First-principles data

HgCs$_2$F (C2/m) by r2SCAN+rVV10 → V$_{zz}$(Hg) 15.0 ×10²¹ V/m², quadrupole asymmetry parameter for mercury 0.65, Hg quadrupolar coupling constant C$_Q$ (absolute value) 140 MHz, highest pure quadrupole resonance frequency of mercury 75.0 MHz
BaMo3O10 (P21/c), Y on Ba's site, in the growth that favours it most by r2SCAN with HSE06 band edges (remark: further charges may be stable) → defect formation energy with E$_F$ halfway between the VBM and CBM 0.51 eV
In$_2$Hg$_3$Se$_6$ (R3) by r2SCAN+rVV10 → V$_{zz}$(Hg) -19.4 ×10²¹ V/m², quadrupole asymmetry parameter for mercury 0.38, Hg quadrupolar coupling constant C$_Q$ (absolute value) 181 MHz, highest pure quadrupole resonance frequency of mercury 92.8 MHz
AuY$_2$Si$_3$ (Fmmm), Au-197 Mossbauer data by DFT (r2SCAN) → QS(Au) 0.53 mm/s, V$_{zz}$(Au) 5.02 ×10²¹ V/m², quadrupole asymmetry parameter for gold 0.13
CdCu$_2$SiTeS$_3$ (Cm) by DFT (r2SCAN) → rms vibrational amplitude of S in the a direction at 298 K 0.098 Å, √⟨u_b²⟩ of S at 298 K 0.099 Å, r.m.s. amplitude of thermal vibration of S along the c-axis at T = 298 K 0.095 Å
In4Te3 (Pnnm), holes by HSE06 + SOC → maximum power factor divided by relaxation time at room temperature 3.9 ×10¹⁰ W/(m K² s), maximum power factor divided by relaxation time at 600 K 8.9 ×10¹⁰ W/(m K² s), maximum power factor divided by relaxation time at 900 K 15 ×10¹⁰ W/(m K² s)
Bi$_2$Se$_3$ monolayer on a Ti(0001) electrode by r2SCAN+rVV10 with HSE06 band edges (remark: the sheet didn't stay whole; this method failed a lab check: a barrier's change between two contacts, against spectra) → n-type Schottky barrier height -0.725 eV
CuYOSe (P4/nmm), conduction-band electrons by r2SCAN + SOC → maximum power factor divided by relaxation time at room temperature 3.7 ×10¹⁰ W/(m K² s)
Sc$_3$Y$_2$Sb$_2$ (C2/m), Sb-121 Mossbauer data by r2SCAN+rVV10 → V$_{zz}$(Sb) 7.64 ×10²¹ V/m²
AuRh$_2$Ta (P4/mmm), Au-197 Mossbauer data by DFT (r2SCAN) → QS(Au) -0.78 mm/s, V$_{zz}$(Au) -7.32 ×10²¹ V/m², quadrupole asymmetry parameter for gold 0.00
MnRh2 (Pnma) by r2SCAN + SOC → orbital magnetic moment of manganese with spins along the a axis 0.026 Bohr magnetons, orbital contribution to the Mn magnetic moment with spins oriented along the c axis 0.021 Bohr magnetons
InMg$_2$Sc$_3$ (P$\bar{3}$m1) by DFT (r2SCAN) → paramagnetic Curie temperature θ$_p$ 24 K
HgAu$_2$K$_6$O (C2/m) by DFT (r2SCAN) → V$_{zz}$(Au) -10.8 ×10²¹ V/m², quadrupole asymmetry parameter for gold 0.51, Au quadrupolar coupling constant C$_Q$ (absolute value) 143 MHz, highest pure quadrupole resonance frequency of gold 74.7 MHz, V$_{zz}$(Hg) -20.9 ×10²¹ V/m², quadrupole asymmetry parameter for mercury 0.35
BaAl2Se4 (Cccm), electrons by r2SCAN + SOC → Seebeck coefficient S at T = 600 K and doping concentration 1e+21 cm⁻³ -62 μV/K
MgHfIr2 (P4/mmm), 193Ir Mössbauer spectrum by DFT (r2SCAN) → QS(Ir) -2.03 mm/s, V$_{zz}$(Ir) -13.1 ×10²¹ V/m², quadrupole asymmetry parameter for iridium 0.00
TiSi$_2$O$_6$ (C2/c), Mn-on-Ti substitution, in the growth that favours it most by r2SCAN with HSE06 band edges (remark: further charges may be stable) → defect formation energy with E$_F$ halfway between the VBM and CBM 0.77 eV
tetragonal strontium titanium oxide, Nb-on-Ti substitution, in the growth that favours it most by r2SCAN with HSE06 band edges (remark: further charges may be stable; By its imaginary polar vibration the perfect crystal would distort at 0 K, and these numbers are for the undistorted form) → ΔE$_f$(q = +1) with the Fermi energy at the VBM -3.25 eV, ΔE$_f$(q = 0) with the Fermi energy at the VBM 0.13 eV
Ni$_9$MnW$_2$ (P4/mmm) by r2SCAN + SOC → orbital contribution to the W magnetic moment with spins oriented along the c axis -0.106 Bohr magnetons, orbital contribution to the Mn magnetic moment with spins oriented along the c axis 0.018 Bohr magnetons, orbital magnetic moment of tungsten with spins along the a axis -0.089 Bohr magnetons, orbital magnetic moment of manganese with spins along the a axis 0.016 Bohr magnetons
chalcopyrite AgGaS2 (I-42d), on the r2SCAN structure by evGW0 → calculated band-gap energy 2.8 eV [observed: band gap 2.64 eV (300 K, direct, absorption)]
Hf$_3$GeO$_8$ (I$\bar{4}$2m), vanadium-on-Hf substitution, site 4d at 0 0.5 0.25, in the growth that favours it most by r2SCAN with HSE06 band edges → ΔE$_f$(q = +1) with the Fermi energy at the VBM -2.19 eV, ΔE$_f$(q = 0) with the Fermi energy at the VBM 0.41 eV, ΔE$_f$(q = -1) with the Fermi energy at the VBM 3.60 eV, ΔE$_f$(q = -2) with the Fermi energy at the VBM 8.63 eV, ΔE$_f$(q = -3) with the Fermi energy at the VBM 14.50 eV
VMnCs$_2$Se$_4$ (Fddd) by r2SCAN+rVV10 → magnetization M 0.0 Bohr magnetons per atom
C$_{22}$H$_{18}$Cl$_4$O$_4$ (C2/m) by r2SCAN+rVV10 shifted to the HSE06 gap → static refractive index n(0) 2.52, refractive index at 589 nm 2.31, α at 589 nm (direct transitions only) 9.0 per μm, ideal solar conversion efficiency of a 0.5 micron thick PV cell without phonon-assisted absorption 21.0 %
NaEuCu2F8 (I422) by DFT (r2SCAN) → r.m.s. amplitude of thermal vibration of Na along the c-axis at T = 298 K 0.123 Å, root-mean-square displacement of sodium perpendicular to the c axis at 298 K 0.114 Å, r.m.s. amplitude of thermal vibration of Eu along the c-axis at T = 298 K 0.075 Å, root-mean-square displacement of europium perpendicular to the c axis at 298 K 0.083 Å, r.m.s. amplitude of thermal vibration of Cu along the c-axis at T = 298 K 0.086 Å, root-mean-square displacement of copper perpendicular to the c axis at 298 K 0.098 Å
InZnON (Pmc2$_1$) by DFT (r2SCAN) → rms vibrational amplitude of Zn in the a direction at 298 K 0.093 Å, √⟨u_b²⟩ of Zn at 298 K 0.084 Å, r.m.s. amplitude of thermal vibration of Zn along the c-axis at T = 298 K 0.083 Å, rms vibrational amplitude of In in the a direction at 298 K 0.074 Å, √⟨u_b²⟩ of In at 298 K 0.081 Å